DFT results

crystal; symmetry; system; functional; remark; result
GaGe2Sb; I-42d, no. 122; under 3 GPa; PBEsol+D3(BJ); -; electronic DOS in a window of about ±0.2 eV centered on the Fermi energy 0.028 states/eV per atom
Sc4PSe3; Pm-3m, no. 221; -2% isotropic strain within the (111) plane; HSE03; doubtful; electronic DOS in a window of about ±0.2 eV centered on the Fermi energy 0.469 states/eV per atom
LaScS2; R3m, no. 160; -; PBEsol; -; "electronic DOS in a window of about ±0.2 eV centered on the Fermi energy 0.361 states/eV per atom; Hill-averaged shear modulus GH 53.31 GPa; E_Hill 134.2 GPa; elastic modulus C11 143.8 GPa; elastic modulus C12 49.80 GPa; elastic modulus C13 72.75 GPa"
La2RuCuC; P4/mmm, no. 123; -; HSE06; -; electronic DOS in a window of about ±0.2 eV centered on the Fermi energy 0.403 states/eV per atom
ZrTaSnTe6; P3m1, no. 156; -; r²SCAN; -; electronic DOS in a window of about ±0.2 eV centered on the Fermi energy 0.432 states/eV per atom
CaPdRhGe2; I-4m2, no. 119; -; MS-B86bl; -; electronic DOS in a window of about ±0.2 eV centered on the Fermi energy 0.544 states/eV per atom
BiInSb2Se6; Imm2; -; HSE06; doubtful; electronic DOS in a window of about ±0.2 eV centered on the Fermi energy 0.358 states/eV per atom
PtNi2Al; I-4m2, no. 119; -; LDA; -; "electronic DOS in a window of about ±0.2 eV centered on the Fermi energy 1.186 states/eV per atom; average Fermi velocity 2.178 10⁵ m/s; maximum atom-resolved spin moment 0.000 μ_B"